Q: What does PBEsol give for the (0001) surface plane of Ta3Mo4 [R-3m, no. 166] (slab thickness = 6.5 Å)?
A: The density of states within about 0.2 eV of the Fermi energy is 1.390 states/eV per atom.

Task: estimate the optB88-vdW result for the (11-20) surface plane of Cu3Al4 [R-3m, no. 166] (slab thickness = 7.0 Å).
Answer: density of states within about 0.2 eV of the Fermi energy 0.417 states/eV per atom

Q: What does r²SCAN give for Ti3Nb3Ge2Si [P-62m, no. 189]?
A: The density of states within about 0.2 eV of the Fermi energy is 0.713 states/eV per atom.

Q: What does r2SCAN+SOC give for the (101) surface plane of CuSn4 [P4/nbm, no. 125] (slab thickness = 4.3 Å)?
A: The density of states within about 0.2 eV of the Fermi energy is 0.444 states/eV per atom.

Q: What does PBEsol give for the (001) surface plane of Sr2Ag [Pnma, no. 62] (slab thickness = 11.1 Å)?
A: The density of states within about 0.2 eV of the Fermi energy is 0.666 states/eV per atom.

Q: What does LDA give for the (101) surface plane of Y5Au4Al [P4/mmm, no. 123] (slab thickness = 13.9 Å)?
A: The density of states within about 0.2 eV of the Fermi energy is 0.767 states/eV per atom.

Task: estimate the BEEF-vdW result for SrAg5In [I-4m2].
Answer: density of states within about 0.2 eV of the Fermi energy 0.366 states/eV per atom

Q: What does PBEsol give for a (101)-cut slab of Ti3Mo2Zn (parent-cubic {310} orientation, thickness of about 9 Å, with replacement of the outermost titanium by niobium)?
A: The density of states within about 0.2 eV of the Fermi energy is 1.105 states/eV per atom.

Q: What does HSE06 give for the (0001) surface plane of Fe4CoGa2 [R-3m, no. 166] (slab thickness = 11.6 Å)?
A: The density of states within about 0.2 eV of the Fermi energy is 0.289 states/eV per atom, the spin polarization near E_F is -27.34 % and the maximum local spin moment is 3.237 Bohr magnetons.

Q: What does HSE06 give for the (001) surface plane of ScSnTe [P4/nmm, no. 129] (slab thickness = 8.8 Å)?
A: The density of states within about 0.2 eV of the Fermi energy is 0.511 states/eV per atom.

Q: What does HSE12s give for the (100) surface plane of Zr3Cr2N5 [C2/m, no. 12] (slab thickness = 13.1 Å)?
A: The density of states within about 0.2 eV of the Fermi energy is 0.144 states/eV per atom, the spin polarization near E_F is -41.16 % and the maximum local spin moment is 3.099 Bohr magnetons.

Task: estimate the HSEsol result for the (010) surface plane of Ti4Ni2P3 [Amm2, no. 38] (slab thickness = 10.7 Å).
Answer: density of states within about 0.2 eV of the Fermi energy 0.502 states/eV per atom

Q: What does r²SCAN give for the (10-11) surface plane of Fe2Ir3 [R-3m, no. 166] (slab thickness = 9.2 Å)?
A: The density of states within about 0.2 eV of the Fermi energy is 0.991 states/eV per atom, the spin polarization near E_F is -15.67 % and the maximum local spin moment is 3.284 Bohr magnetons.

Q: What does HSE06 give for a (001)-cut slab of MoPt6Ni5 (~11 Å thick ({110} of the parent tetragonal lattice), outermost Ni replaced by Pd)?
A: The density of states within about 0.2 eV of the Fermi energy is 0.350 states/eV per atom, the spin polarization near E_F is -3.77 % and the maximum local spin moment is 1.370 Bohr magnetons.

Task: estimate the HSE12s result for the (001) surface of BaCuSe2 [P4/nmm] (9.4 Å film).
Answer: density of states within about 0.2 eV of the Fermi energy 0.296 states/eV per atom

Q: What does rev-vdW-DF2 give for the (101) surface plane of ScV2 [I4/mmm, no. 139] (slab thickness = 9.0 Å)?
A: The density of states within about 0.2 eV of the Fermi energy is 1.160 states/eV per atom.

Q: What does HSE06 give for the (100) surface plane of Ni5Al3 [Pbam, no. 55] (slab thickness = 9.9 Å)?
A: The density of states within about 0.2 eV of the Fermi energy is 0.396 states/eV per atom.

Task: estimate the WC result for a (001)-cut slab of ZrTiSi (~7 Å thick, indexed on the ordered crystal's axes).
Answer: density of states within about 0.2 eV of the Fermi energy 1.164 states/eV per atom

Q: What does LDA give for the (001) surface plane of AuAl [P4/nmm, no. 129] (slab thickness = 15.8 Å)?
A: The density of states within about 0.2 eV of the Fermi energy is 0.248 states/eV per atom.

Q: What does r²SCAN give for the (10-10) surface of CrRh5 [P-62m] (12.0 Å film)?
A: The density of states within about 0.2 eV of the Fermi energy is 1.371 states/eV per atom.

Q: What does r²SCAN give for Ni2AgIn2 [P-3m1, no. 164]?
A: The density of states within about 0.2 eV of the Fermi energy is 0.499 states/eV per atom.

Task: estimate the TASK result for a (110)-cut slab of ordered In0.5Ga0.5Bi (~13 Å thick, indexed on the ordered crystal's axes) (remark: doubtful).
Answer: density of states within about 0.2 eV of the Fermi energy 0.337 states/eV per atom

Q: What does PBEsol give for Zr3Ti2N5 [I4/mmm]?
A: The density of states within about 0.2 eV of the Fermi energy is 0.392 states/eV per atom.

Task: estimate the r²SCAN result for the (100) surface plane of Mo4Cr3 [I4/mmm, no. 139] (slab thickness = 4.5 Å) (remark: doubtful).
Answer: density of states within about 0.2 eV of the Fermi energy 0.841 states/eV per atom